Relaxed structures from a DFT study of these cases:
- dicarbonyl(cyclopentadienyl)cobalt adsorbed on amorphous HfO2 with 6.7 OH per nm²
- the reaction CoCp(CO)2 → Co(C5H5)(CO)* + CO (CoCp(CO)2 = dicarbonyl(cyclopentadienyl)cobalt) on amorphous HfO2 with 6.7 OH per nm²
- the reaction O-H* + CoCp(CO)2 → O-Co(CO)2* + CpH (CoCp(CO)2 = dicarbonyl(cyclopentadienyl)cobalt) on amorphous HfO2 with 6.7 OH per nm²
- the reaction CoCp(CO)2 → Co(CO)2* + C5H5* (CoCp(CO)2 = dicarbonyl(cyclopentadienyl)cobalt) on amorphous HfO2 with 6.7 OH per nm²

They can include metastable forms and reference structures, such as a clean host or a free molecule. Learned potentials proposed many of the starting structures, and made any amorphous part.

A slab (C6CoH19Hf28O64), relaxed in r2SCAN+rVV10 with the first 49 atoms held:
118
Lattice="11.0452 0 0 -0.3012 10.8186 0 0 0 32.5" pbc="T T F"
H 3.936 6.808 6
O 4.146 7.474 6.655
H 0.503 1.544 7.021
H 2.618 3.776 7.006
O 1.034 0.885 7.479
O 1.971 3.436 7.627
H 6.892 8.544 7.691
O 1.544 9.102 7.87
O 9.528 8.735 8.066
Hf 3.057 7.979 8.209
H 4.377 10.627 8.22
O 2.018 6.307 8.3
O 4.565 9.685 8.312
O 6.901 8.256 8.61
Hf -0.088 9.996 8.558
O 10.165 4.413 8.75
Hf 2.333 1.742 8.914
O 4.261 1.958 8.916
Hf 1.026 4.792 8.981
H 6.879 6.044 8.958
O 9.872 0.572 9.287
O 6.962 5.309 9.578
O 7.57 2.533 9.751
Hf 8.725 8.243 9.782
O 1.72 0.124 9.932
Hf 5.617 9.168 10.042
O 1.548 3.061 10.13
Hf 8.717 4.309 10.109
O 3.958 7.954 10.117
Hf 5.618 2.347 10.356
O 9.403 6.454 10.39
O 10.53 9.066 10.431
O 5.564 0.263 10.567
Hf 8.797 1.012 10.78
O 7.66 9.826 10.836
O 0.983 5.385 10.872
O 5.046 4.194 10.951
O 6.887 7.56 10.973
O 9.74 2.813 11.216
Hf 6.206 5.764 11.69
O 1.466 8.172 11.661
Hf 0.732 10.249 11.7
Hf -0.152 6.857 11.828
Hf 0.517 3.438 11.92
O 7.726 4.499 11.956
O 4.279 2.08 12.061
O 6.846 1.814 12.203
Hf 3.387 7.977 12.179
O 5.192 9.052 12.168
O 9.955 0.155 12.266
O 0.978 1.475 12.329
O 4.176 6.114 12.328
O 2.788 10.173 12.545
Hf 5.17 0.3 12.638
O 10.306 5.042 12.609
Hf 4.028 4.003 12.767
O 9.404 8.085 12.789
Hf 7.381 8.725 12.755
O 2.091 3.874 13.158
O 6.726 6.914 13.474
O 6.671 10.456 13.538
Hf 7.481 3.117 13.614
O 5.775 4.239 13.609
O 0.437 9.901 13.728
O 0.377 6.877 13.926
Hf 10.796 1.073 13.976
O 8.854 1.696 14.23
O -0.068 3.15 14.203
O 3.026 8.112 14.236
O 4.404 0.18 14.515
Hf 10.221 5.128 14.599
O 8.259 4.728 14.746
Hf 10.168 8.554 14.736
Hf 2.245 10.087 14.742
O 7.995 8.79 14.85
H 5.806 4.853 14.923
O 1.583 1.227 15.042
O 3.229 5.206 15.004
O 6.574 1.87 15.132
Hf 7.912 0.152 15.229
Hf 1.868 3.321 15.157
O 3.9 2.867 15.292
Hf 7.421 6.68 15.361
Hf 1.946 6.791 15.364
O 9.702 10.536 15.454
O 9.461 6.824 15.638
O 0.78 5.054 15.794
O 5.893 5.297 15.843
O 1.001 8.605 15.852
Hf 4.91 1.32 16.086
O 6.091 10.621 16.648
O 3.067 10.695 16.703
Hf 4.192 4.672 16.796
C 9.666 2.137 16.936
O 9.584 3.3 16.913
O 6.63 7.636 16.943
H 6 9.683 16.899
O 2.356 3.582 17.241
O 2.962 6.457 17.165
Co 9.815 0.475 17.253
H 2.709 0.006 17.391
H 6.046 7.12 17.522
O 5.041 2.804 17.611
H 1.67 4.139 17.628
H 8.46 8.708 17.917
H 0.109 9.028 17.868
H 3.178 6.921 17.977
C 9.014 9.549 18.315
C 10.449 9.709 18.323
H 5.565 2.837 18.412
O 4.929 5.551 18.472
C 0.024 0.116 18.927
C 8.448 10.693 18.91
H 7.698 0.066 19.049
H 5.662 5.217 18.991
H 1.007 0.532 19.087
C 9.828 0.76 19.247
H 9.724 1.732 19.705

A slab (C2CoH13Hf28O65), relaxed in r2SCAN+rVV10 with the first 49 atoms held:
109
Lattice="11.0452 0 0 -0.3012 10.8186 0 0 0 32.5" pbc="T T F"
H 3.936 6.808 6
O 4.146 7.474 6.655
H 0.503 1.544 7.021
H 2.618 3.776 7.006
O 1.034 0.885 7.479
O 1.971 3.436 7.627
H 6.892 8.544 7.691
O 1.544 9.102 7.87
O 9.528 8.735 8.066
Hf 3.057 7.979 8.209
H 4.377 10.627 8.22
O 2.018 6.307 8.3
O 4.565 9.685 8.312
O 6.901 8.256 8.61
Hf -0.088 9.996 8.558
O 10.165 4.413 8.75
Hf 2.333 1.742 8.914
O 4.261 1.958 8.916
Hf 1.026 4.792 8.981
H 6.879 6.044 8.958
O 9.872 0.572 9.287
O 6.962 5.309 9.578
O 7.57 2.533 9.751
Hf 8.725 8.243 9.782
O 1.72 0.124 9.932
Hf 5.617 9.168 10.042
O 1.548 3.061 10.13
Hf 8.717 4.309 10.109
O 3.958 7.954 10.117
Hf 5.618 2.347 10.356
O 9.403 6.454 10.39
O 10.53 9.066 10.431
O 5.564 0.263 10.567
Hf 8.797 1.012 10.78
O 7.66 9.826 10.836
O 0.983 5.385 10.872
O 5.046 4.194 10.951
O 6.887 7.56 10.973
O 9.74 2.813 11.216
Hf 6.206 5.764 11.69
O 1.466 8.172 11.661
Hf 0.732 10.249 11.7
Hf -0.152 6.857 11.828
Hf 0.517 3.438 11.92
O 7.726 4.499 11.956
O 4.279 2.08 12.061
O 6.846 1.814 12.203
Hf 3.387 7.977 12.179
O 5.192 9.052 12.168
O 9.957 0.157 12.263
O 0.981 1.475 12.339
O 4.176 6.113 12.333
Hf 5.153 0.301 12.642
O 10.296 5.04 12.596
O 2.795 10.176 12.55
Hf 7.388 8.7 12.741
Hf 4.034 3.997 12.786
O 9.414 8.089 12.794
O 2.087 3.881 13.145
O 6.744 6.889 13.468
O 6.694 10.458 13.486
Hf 7.481 3.128 13.609
O 5.785 4.272 13.626
O 0.457 9.9 13.733
O 0.405 6.867 13.917
Hf 10.783 1.054 13.984
O -0.077 3.151 14.214
O 3.026 8.107 14.241
O 8.863 1.727 14.258
O 4.429 0.156 14.53
Hf 10.228 5.155 14.58
O 8.283 4.709 14.806
Hf 10.167 8.598 14.755
O 7.952 8.765 14.829
Hf 2.265 10.091 14.759
H 5.81 4.915 14.937
O 3.209 5.19 14.994
Hf 7.912 0.135 15.139
O 1.564 1.219 15.067
O 6.566 1.869 15.076
Hf 1.844 3.303 15.129
O 3.895 2.862 15.213
Hf 7.437 6.706 15.369
Hf 1.941 6.797 15.364
O 9.631 10.519 15.393
O 9.473 6.841 15.618
O 0.755 5.045 15.813
O 5.877 5.354 15.869
O 1.009 8.601 15.871
Hf 4.947 1.349 16.114
Hf 4.187 4.562 16.716
O 3.118 10.702 16.712
O 6.245 10.714 16.701
O 6.687 7.709 16.948
H 6.16 9.791 17.007
O 2.333 3.548 17.209
O 3.05 6.424 17.161
O 5.05 2.808 17.532
H 2.515 10.777 17.456
H 1.658 4.127 17.58
H 6.134 7.211 17.557
H 2.98 6.896 17.993
O 4.911 4.994 18.668
Co 5.454 3.27 19.298
H 4.744 5.685 19.308
C 5.859 1.671 19.726
O 6.099 0.588 20.017
C 5.795 3.789 20.889
O 6.017 4.142 21.959

A slab (C7CoH19Hf28O65), relaxed in r2SCAN+rVV10 with the first 49 atoms held:
120
Lattice="11.0452 0 0 -0.3012 10.8186 0 0 0 32.5" pbc="T T F"
H 3.936 6.808 6
O 4.146 7.474 6.655
H 0.503 1.544 7.021
H 2.618 3.776 7.006
O 1.034 0.885 7.479
O 1.971 3.436 7.627
H 6.892 8.544 7.691
O 1.544 9.102 7.87
O 9.528 8.735 8.066
Hf 3.057 7.979 8.209
H 4.377 10.627 8.22
O 2.018 6.307 8.3
O 4.565 9.685 8.312
O 6.901 8.256 8.61
Hf -0.088 9.996 8.558
O 10.165 4.413 8.75
Hf 2.333 1.742 8.914
O 4.261 1.958 8.916
Hf 1.026 4.792 8.981
H 6.879 6.044 8.958
O 9.872 0.572 9.287
O 6.962 5.309 9.578
O 7.57 2.533 9.751
Hf 8.725 8.243 9.782
O 1.72 0.124 9.932
Hf 5.617 9.168 10.042
O 1.548 3.061 10.13
Hf 8.717 4.309 10.109
O 3.958 7.954 10.117
Hf 5.618 2.347 10.356
O 9.403 6.454 10.39
O 10.53 9.066 10.431
O 5.564 0.263 10.567
Hf 8.797 1.012 10.78
O 7.66 9.826 10.836
O 0.983 5.385 10.872
O 5.046 4.194 10.951
O 6.887 7.56 10.973
O 9.74 2.813 11.216
Hf 6.206 5.764 11.69
O 1.466 8.172 11.661
Hf 0.732 10.249 11.7
Hf -0.152 6.857 11.828
Hf 0.517 3.438 11.92
O 7.726 4.499 11.956
O 4.279 2.08 12.061
O 6.846 1.814 12.203
Hf 3.387 7.977 12.179
O 5.192 9.052 12.168
O 9.975 0.17 12.237
O 0.992 1.496 12.35
O 4.164 6.119 12.339
O 2.779 10.181 12.545
O 10.303 5.045 12.606
Hf 5.198 0.302 12.656
Hf 4.026 3.962 12.809
O 9.399 8.078 12.839
Hf 7.37 8.722 12.781
O 2.06 3.986 13.158
O 6.722 6.898 13.434
Hf 7.472 3.126 13.582
O 5.801 4.333 13.585
O 6.703 10.451 13.6
O 0.439 9.895 13.724
Hf 10.76 1.067 13.968
O 0.367 6.859 13.958
O -0.074 3.175 14.226
O 2.996 8.121 14.247
O 8.848 1.761 14.26
O 4.419 0.103 14.514
Hf 10.294 5.126 14.593
Hf 2.235 10.097 14.75
O 8.32 4.769 14.773
H 5.702 5.022 14.792
Hf 10.159 8.613 14.767
O 3.863 2.842 14.917
O 7.935 8.655 14.92
O 6.491 1.922 14.986
O 1.518 1.244 15.066
Hf 1.881 3.322 15.124
O 3.226 5.26 15.071
Hf 7.901 0.242 15.317
Hf 7.484 6.609 15.287
O 9.608 10.502 15.296
Hf 1.937 6.823 15.387
O 5.814 5.483 15.73
O 9.538 6.831 15.843
O 0.786 5.034 15.861
O 0.976 8.632 15.875
Hf 4.836 1.411 15.986
O 5.988 10.785 16.64
O 3.302 0.009 16.678
H 9.761 1.755 16.79
Hf 4.238 4.839 16.83
O 2.536 3.526 17.176
O 3.011 6.562 17.191
O 7.342 6.971 17.306
H 2.641 0.173 17.356
C 8.96 1.423 17.438
O 5.114 2.974 17.42
H 6.291 10.694 17.567
H 1.823 3.941 17.676
H 6.016 2.898 17.784
Co 9.162 7.088 17.779
H 9.206 10.109 17.842
H 7.987 3.359 17.94
H 6.62 6.601 17.871
H 3.067 7.062 18.009
C 8.884 0.147 18.065
C 8.079 2.294 18.133
C 10.789 7.186 18.292
O 5.188 5.691 18.429
O 0.779 7.245 18.784
C 7.925 0.227 19.09
C 7.441 1.556 19.139
H 5.509 5.131 19.141
C 8.72 7.33 19.407
H 6.702 1.926 19.839
H 7.334 10.242 19.753
O 8.401 7.487 20.494
